DFT results

Calculations on monoclinic In4GaNSb4 (space group Cm, #8) with MACE-MPA-0 (machine-learned potential) yield a lowest optical-branch frequency at the BZ center (negative for an imaginary mode) of 37.87 cm-1.

With DFT (LDA), we obtain for hexagonal B2NP (space group P-6m2, #187) a lowest optical-branch frequency at the BZ center (negative for an imaginary mode) of -234.2 cm-1.

With DFT-r2SCAN, we obtain for trigonal Hf3Nb3C4 (space group P3m1, #156) a volume per atom of 14.1 Å³ per atom.

With PET-OMAD-S (machine-learned potential), we obtain for orthorhombic ordered Hf0.5Zr0.5Si2 (space group F222, #22) a lowest optical-branch frequency at the BZ center (negative for an imaginary mode) of 127.9 cm-1.

Calculations on tetragonal TiRu2Al (space group P4/mmm, #123) (+2% uniaxial strain parallel to [001]) with DFT-PBEsol yield a DOS within ~0.2 eV of EF of 0.618 states/eV per atom, an average vF of 3.903 10⁵ m/s, a strain energy of 5.117 meV/atom and a uniaxial stress (+ tensile, − compressive) of 5.953 GPa.

Calculations on trigonal Cs2AgCrCl6 (space group P-3m1, #164) with DFT-PBE yield a heat of formation of -1.42 eV/atom.

Calculations on TiAlNb5Ru7 (space group Amm2) with DFT (LDA) yield a DOS within ~0.4 eV of EF of 0.750 states/eV per atom.

Calculations on a two-dimensional crystal of ordered NbS1.5Se0.5 with DFT-PBEsol yield a DOS within ~0.2 eV of EF of 0.794 states/eV per atom.

Calculations on AgInO2 (space group P3m1) (at 4 GPa) with DFT-PBE yield a DOS within ~0.2 eV of EF of 0.372 states/eV per atom and an average vF of 1.232 10⁵ m/s.

Calculations on tetragonal Zr2CN (space group P4/mmm, #123) with DFT-r2SCAN yield an elastic tensor component C13 of 112.3 GPa, an elastic tensor component C33 of 523.4 GPa, an elastic tensor component C44 of 175.7 GPa, a ν_VRH of 0.201, a polycrystalline P-wave velocity of 8.490 km/s and a shear sound speed (polycrystalline) of 5.195 km/s.

When unstrained PbF2 (Pnma) is measured, the refractive index is 1.847 (at 589 nm, cation coordination 9, mean if anisotropic). When unstrained PbF2 (fluorite, Fm-3m) is measured, the electronic permittivity is 2.9 (approximate value). With DFT-PBEsol, we obtain for alpha-PbF2 (space group Pnma) (+3.6% biaxial strain in the (001) plane, other dimensions held) a lowest optical-branch frequency at the BZ center (negative for an imaginary mode) of 26.94 cm-1, a mean high-frequency relative permittivity of 3.536 and a long-wavelength refractive index n∞ averaged over polarisation directions of 1.881.

Calculations on orthorhombic IrGe (space group Pnma, #62) ((001) plane strained biaxially by +1%) with WC yield a DOS within ~0.2 eV of EF of 0.552 states/eV per atom.

Calculations on trigonal TaWSSe3 (space group P3m1, #156) (-3% uniaxial strain parallel to [11-20]) with PBE+D3(BJ) yield a volume per atom of 19.5 Å³ per atom.

With r2SCAN+D3(BJ), we obtain for orthorhombic GaInAsBi (space group Pmm2, #25) a calculated bandgap energy of 0.00 eV.

Calculations on RuO2 (space group P42/mnm) (at 3 GPa) with WC yield a DOS within ~0.2 eV of EF of 0.548 states/eV per atom.

Calculations on hexagonal ordered CdS0.5Se0.5 (space group P-6m2, #187) ((0001) plane strained biaxially by -1.2%) with PBEsol+D3(BJ) (remark: without LO-TO splitting) yield a highest optical phonon frequency at Γ of 234 cm-1.

Calculations on cubic Ac2ZnPb (space group Fm-3m, #225) with DFT-PBEsol yield a compression modulus of 47 GPa.

Calculations on tetragonal LuCdAlC2 (space group P-4m2, #115) with optB88-vdW yield a mh* (harmonic average over directions) of 0.638 m_e.

Calculations on monoclinic SnPbSi2P2As2 (space group Cm, #8) with PET-MAD-S 1.6 (machine-learned potential) (remark: doubtful: it relaxed to a cell whose proportions differ from the given one's by over 8%) yield a G_VRH of 29.61 GPa, a Hill-averaged Young's modulus of 76.46 GPa, a ν_VRH of 0.291, a polycrystalline P-wave velocity of 4.141 km/s, a shear sound speed (polycrystalline) of 2.248 km/s and a Debye temperature from elastic constants of 270.5 K.

With DFT-r2SCAN, we obtain for tetragonal Co2SO6 (space group P4_2/mnm, #136) a largest atomic spin magnetic moment of 2.900 Bohr magnetons.

With mBJ, we obtain for tetragonal zinc fluoride (+0.8% uniaxial strain parallel to [100]) a me* of 0.57 m_e.

With revPBE+D3(BJ), we obtain for NaP2BiSe6 (space group P21) (+0.5% biaxial strain in the (001) plane) a mh* (harmonic average over directions) of 1.314 m_e.

With DFT-PBEsol, we obtain for tetragonal MgSc2ZrO6 (space group P4/mmm, #123) a volume per atom of 12.1 Å³ per atom.

With rev-vdW-DF2, we obtain for Sn2C3 (space group R3m) a DOS within ~0.2 eV of EF of 0.204 states/eV per atom.

Calculations on orthorhombic Mg3CdCu4O8 (space group Amm2, #38) with DFT-r2SCAN (remark: doubtful: it includes the strain energy of another functional's geometry) yield a heat of formation of -1.51 eV/atom.

With DFT-PBE, we obtain for InAl3P2As2 (space group Pm) (remark: doubtful) a static dielectric constant ε0 of 12.2.

Calculations on rhombohedral SrAl2TiO6 (space group R32, #155) (P = 1.5 GPa) with DFT-r2SCAN (remark: doubtful) yield a me* of 1.59 m_e.

With DFT-PBEsol, we obtain for rhombohedral ordered Ba0.75Sr0.25Si2 (space group R32, #155) ((11-20) plane strained biaxially by +1.6%) a strain energy of 4.650 meV/atom and a half-trace of the in-plane stress tensor (compression negative) of 1.915 GPa.

With PBE+D3(BJ)-ATM+SOC, we obtain for trigonal ZrTa (space group P-3m1, #164) a heat of formation of 0.24 eV/atom.

With MACE-MPA-0 (machine-learned potential), we obtain for orthorhombic Fe3Co4Pt (space group Cmmm, #65) a compression modulus of 204 GPa.

Calculations on Cd2Nb2O7 (space group Fd-3m) with DFT-PBE yield a calculated bandgap energy of 1.98 eV.

Calculations on WCo3PtNi3 (space group P-4m2) (+1% uniaxial strain along [110]) with CHGNet 0.3.0 (machine-learned potential) yield a volume per atom of 11.9 Å³ per atom.